Computed values

## aqueous conversion of [Mn(C3H3O4)(H2O)4]⁺ (octahedral, sextet, ligand bound by 2 carboxyl O, protonated at carboxyl O) to [Mn(C3H3O4)(H2O)5]⁺ (octahedral, sextet, ligand bound by 1 carboxyl O, protonated at carboxyl O), balanced by liquid water; ligand, in any protonation state: malonate
PBE0-D3(BJ)/SMD//B3LYP-D4 with no outer waters results
remark: not checked against measurements
standard Gibbs energy change at 25 °C: 1.7 kJ/mol

## the aqueous conversion of [Sn(C3H3O4)(H2O)3]⁺ (distorted seesaw, singlet, ligand bound by 1 carboxyl O, protonated at carboxyl O) to [Sn(C3H3O4)(H2O)2]⁺ (seesaw, singlet, ligand bound by 2 carboxyl O, protonated at carboxyl O), balanced by liquid water; ligand, in any protonation state: malonate
r2SCAN-D4/SMD//B3LYP-D4 with no outer waters results
remark: not checked against measurements
standard Gibbs energy change at 25 °C: 10.0 kJ/mol